Computed values

At the transition-state theory on HSE06-D3(BJ)//r2SCAN+rVV10 level, the reaction N-H* + HfCp(NMe2)3 → N-Hf(C5H5)(NMe2)2* + HNMe2 (HfCp(NMe2)3 = (cyclopentadienyl)tris(dimethylamido)hafnium) at a full inhibitor layer of benzenethiol (bound by PhSH + NH2* → C6H5S* + NH3; 3.4 per nm²) on amorphous Si3N4, surface groups: 4.3 NH2/nm² + 4.3 NH/nm² (1.16 nm² cell, gas at 10 Pa) (remark: not checked against measurements; from a constrained structure, not a true saddle; its edge-sharing tetrahedra may be unusually reactive; one patch of a glass that a learned potential made; the final products' energy is unknown; the slab has a lower form; with estimated vibrations) shows a log10 of the net rate per site in s⁻¹, ignoring competing reactions (150 °C) of -81.3, a log10 of the net rate per site in s⁻¹, ignoring competing reactions (250 °C) of -66.6 and a log10 of the net rate per site in s⁻¹, ignoring competing reactions (350 °C) of -56.6.
According to transition-state theory on rev-vdW-DF2//r2SCAN+rVV10, the reaction Mo(cht)(CO)3 → Mo(cht)(CO)2* + CO (Mo(cht)(CO)3 = tricarbonyl(cycloheptatriene)molybdenum) at a full inhibitor layer of ethanol (bound by EtOH + OH* → C2H5O* + H2O; 5.4 per nm²), less one molecule per cell, on OH-terminated amorphous Al2O3 (7.2 OH nm⁻²) (1.11 nm² cell, gas at 10 Pa) (remark: not checked against measurements; a spectator ligand has slipped on or left its metal; from a constrained structure, not a true saddle; one patch of a glass that a learned potential made; the separated products may be too high; the slab has a lower form; with estimated vibrations) has a log10 of the net rate per site in s⁻¹, ignoring competing reactions (150 °C) of -34.4, a log10 of the net rate per site in s⁻¹, ignoring competing reactions (250 °C) of -28.2 and a log10 of the net rate per site in s⁻¹, ignoring competing reactions (350 °C) of -24.0.
According to transition-state theory on r2SCAN+rVV10, the reaction O-H* + HfCp(NMe2)3 → O-Hf(C5H5)(NMe2)2* + HNMe2 (HfCp(NMe2)3 = (cyclopentadienyl)tris(dimethylamido)hafnium) at a full inhibitor layer of bis(dimethylamino)dimethylsilane (bound by SiMe2(NMe2)2 + H* → SiC4H12N* + C2H7N; 1.7 per nm²) on OH-terminated amorphous HfO2 (6.7 OH nm⁻²) (1.19 nm² cell, gas at 10 Pa) (remark: not checked against measurements; a product has no bond to the surface, and might desorb; a surface atom is drawn up, over an unknown barrier; one patch of a glass that a learned potential made; with estimated vibrations) has a log10 of the net rate per site in s⁻¹, ignoring competing reactions (150 °C) of -20.4, a log10 of the net rate per site in s⁻¹, ignoring competing reactions (250 °C) of -17.8 and a log10 of the net rate per site in s⁻¹, ignoring competing reactions (350 °C) of -16.1.
At the transition-state theory on r2SCAN+rVV10 level, the reaction [C2H3O2]* + HfCp2Cl2 → Cl* + [C2H3O2]Hf(C5H5)2Cl (HfCp2Cl2 = dichlorobis(cyclopentadienyl)hafnium) at a full inhibitor layer of acetic acid (bound by AcOH + OH* → C2H3O2* + H2O; 3.4 per nm²), less one molecule per cell, on OH-terminated amorphous SiO2 (4.1 OH nm⁻²) (1.45 nm² cell, gas at 10 Pa) (remark: not checked against measurements; one patch of a glass that a learned potential made; the slab has a lower form; with estimated vibrations) shows a log10 of the net rate per site in s⁻¹, ignoring competing reactions (150 °C) of -20.0, a log10 of the net rate per site in s⁻¹, ignoring competing reactions (250 °C) of -16.6 and a log10 of the net rate per site in s⁻¹, ignoring competing reactions (350 °C) of -14.3.
At the transition-state theory on rev-vdW-DF2//r2SCAN+rVV10 level, the reaction [C4H9S]* + Mo(C6H6)2 → [C4H9S]Mo(C6H6)* + C6H6 at a full inhibitor layer of butanethiol (bound by BuSH → C4H9S* + ½ H2; 5.6 per nm²) on bare TiN(100) (1.78 nm² cell, gas at 10 Pa) (remark: not checked against measurements; a structure isn't fully relaxed; from a constrained structure, not a true saddle; its electronic state is in doubt; the final products' energy is unknown; the reference layer relaxed to a lower form; with estimated vibrations) shows a log10 of the net rate per site in s⁻¹, ignoring competing reactions (150 °C) of -67.7, a log10 of the net rate per site in s⁻¹, ignoring competing reactions (250 °C) of -54.7 and a log10 of the net rate per site in s⁻¹, ignoring competing reactions (350 °C) of -45.9.
At the transition-state theory on rev-vdW-DF2//r2SCAN+rVV10 level, the reaction Ru(dmbd)(CO)3 → C9H9O3Ru* + H* (by C-H scission; Ru(dmbd)(CO)3 = tricarbonyl(2,3-dimethylbutadiene)ruthenium) at a full inhibitor layer of bis(dimethylamino)dimethylsilane (bound by SiMe2(NMe2)2 → SiC6H17N2* + ½ H2; 1.9 per nm²) on pristine Ru(0001) (1.57 nm² cell, gas at 10 Pa) (remark: not checked against measurements; an unconfirmed saddle; assumes that the H is carried off; the inhibitors move aside, over an unknown barrier; with estimated vibrations) shows a log10 of the net rate per site in s⁻¹, ignoring competing reactions (150 °C) of -14.4, a log10 of the net rate per site in s⁻¹, ignoring competing reactions (250 °C) of -12.2 and a log10 of the net rate per site in s⁻¹, ignoring competing reactions (350 °C) of -10.6.
According to transition-state theory on optB88-vdW//r2SCAN+rVV10, the reaction MoO2Cl2 → MoO2Cl* + Cl* at a full inhibitor layer of acetylacetone (enol) (bound by Hacac → C5H7O2* + ½ H2; 2.7 per nm²) on pristine W(110) (1.48 nm² cell, gas at 10 Pa) (remark: not checked against measurements; from a constrained structure, not a true saddle; the top may be a constrained point on the way into the layer; with estimated vibrations) has a log10 of the net rate per site in s⁻¹, ignoring competing reactions (250 °C) of -3.7, a log10 of the net rate per site in s⁻¹, ignoring competing reactions (400 °C) of -3.0 and a log10 of the net rate per site in s⁻¹, ignoring competing reactions (550 °C) of -2.7.
At the transition-state theory on r2SCAN+rVV10 level, the reaction MoCl5 → MoCl4* + Cl* at a full inhibitor layer of pyridine (bound by pyridine → C5H4N* + ½ H2; 4.6 per nm²) on pristine Mo(110) (1.54 nm² cell, gas at 10 Pa) (remark: not checked against measurements; each molecule is taken to wait as the bound ion; other bonds change too; the adsorbed precursor is ionized, so this holds only at about one per cell; the product can fall back, so it assumes a further step that takes 1 s; with estimated vibrations) shows a log10 of the net rate per site in s⁻¹, ignoring competing reactions (250 °C) of -3.0, a log10 of the net rate per site in s⁻¹, ignoring competing reactions (400 °C) of -2.6 and a log10 of the net rate per site in s⁻¹, ignoring competing reactions (550 °C) of -2.4.